tetragonal indium gallium aluminum selenide (In4Ga3AlSe8) (No. 111), neutral vacant selenium site (next to 2 Ga), 32-site supercell, all Δμ = 0 relative to the elemental phases by DFT (r2SCAN) => E_f 2.2 eV
rhombohedral Ti4NbCN4 (No. 160), neutral vacant niobium site, 40-site supercell, all Δμ = 0 relative to the elemental phases by PET-OMat-S (machine-learned potential) => E_f 1.2 eV